Simulation summary

We ran BLYP on AlB2-type WB2 (space group P6/mmm) and found that its lowest zone-center optical phonon frequency (negative if imaginary) is 132.5 1/cm.

When Gd3SnN (space group Pm-3m) is calculated with MACE-MPA-0 (machine-learned potential), the lowest zone-center optical phonon frequency (negative if imaginary) is 89.01 1/cm.

We ran MACE-MPA-0 (machine-learned potential) on Al7P4As3 (space group #160) and found that its lowest zone-center optical phonon frequency (negative if imaginary) is 47.64 1/cm.

When Rh8Fe (space group I4/mmm) is calculated with SevenNet-l3i5 (machine-learned potential), the lowest zone-center optical phonon frequency (negative if imaginary) is 87.36 1/cm.

We ran SevenNet-l3i5 (machine-learned potential) on intermetallic Ir3Cd7 (space group #229) and found that its lowest zone-center optical phonon frequency (negative if imaginary) is 27.96 1/cm.

When C10H4Br2N4S4 (space group #14) (at 3 GPa) is calculated with rVV10, the lowest zone-center optical phonon frequency (negative if imaginary) is 37.69 1/cm.

We ran SevenNet-0 (machine-learned potential) on indium gallium aluminum antimonide (InGaAlSb3) (space group #8) (+3% uniaxial strain along [001]) and found that its lowest zone-center optical phonon frequency (negative if imaginary) is 48.29 1/cm.

When lead tin mercury selenide (Pb3Sn2HgSe6) (space group #12) is calculated with PET-MAD-S 1.6 (machine-learned potential), the lowest zone-center optical phonon frequency (negative if imaginary) is 30.30 1/cm.

We ran PET-OMAD-S (machine-learned potential) on Al3GaBN5 (space group #160) and found that its lowest zone-center optical phonon frequency (negative if imaginary) is 107.1 1/cm.

When BaZnGe2O6 (space group R-3) is calculated with GGA-PBEsol, the lowest zone-center optical phonon frequency (negative if imaginary) is 65.42 1/cm, the mean clamped-ion dielectric constant is 3.487, the zero-frequency electronic refractive index (directional average) is 1.867 and the birefringence (ne − no) is -0.098.

When Y2In2B3N7 (space group #44) is calculated with PET-OMat-S (machine-learned potential), the lowest zone-center optical phonon frequency (negative if imaginary) is -384.4 1/cm.

We ran MACE-MPA-0 (machine-learned potential) on intermetallic NiCo3 (space group #123) and found that its lowest zone-center optical phonon frequency (negative if imaginary) is 119.9 1/cm.

When C12H36Cl12O6S6Tc3 (space group P-1) is calculated with rVV10, the lowest zone-center optical phonon frequency (negative if imaginary) is 26.70 1/cm.

When barium bismuth oxide (Ba4BiO6) (space group #167) is calculated with MACE-MPA-0 (machine-learned potential), the lowest zone-center optical phonon frequency (negative if imaginary) is -133.2 1/cm.

We ran PET-OMat-S (machine-learned potential) on potassium copper arsenide (KCu4As3) (space group #123) and found that its lowest zone-center optical phonon frequency (negative if imaginary) is 52.59 1/cm.

When Co7Au2 (space group P-31m) is calculated with GGA-PBEsol, the lowest zone-center optical phonon frequency (negative if imaginary) is 79.76 1/cm.

When intermetallic Nb8Fe (space group #139) is calculated with GGA-PBEsol, the lowest zone-center optical phonon frequency (negative if imaginary) is 104.8 1/cm.

We ran PET-OMat-S (machine-learned potential) on Co4P6N12S (space group #217) (remark: not the ground state) and found that its lowest zone-center optical phonon frequency (negative if imaginary) is 132.8 1/cm.

When intermetallic Co2Pt2Ni3 (space group #8) is calculated with SevenNet-l3i5 (machine-learned potential), the lowest zone-center optical phonon frequency (negative if imaginary) is 90.43 1/cm.

When Zr4WMn5 (space group P4/mmm) is calculated with GGA-PBEsol, the lowest zone-center optical phonon frequency (negative if imaginary) is 42.31 1/cm.

When technetium copper fluoride (TcCuF6) (space group #148) is calculated with PET-MAD-S 1.6 (machine-learned potential), the lowest zone-center optical phonon frequency (negative if imaginary) is 108.8 1/cm.

When Pu2O2S (space group P-3m1) is calculated with r²SCAN, the lowest zone-center optical phonon frequency (negative if imaginary) is 79.99 1/cm.

We ran SevenNet-0+D3(BJ) (machine-learned potential) on C4H12Br4CuN2 (space group #15) (at 6 GPa) (remark: doubtful: it relaxed to a cell whose proportions differ from the given one's by over 8%) and found that its lowest zone-center optical phonon frequency (negative if imaginary) is 38.16 1/cm.

When intermetallic AuZn3 (space group #25) is calculated with GGA-PBEsol, the lowest zone-center optical phonon frequency (negative if imaginary) is 73.24 1/cm.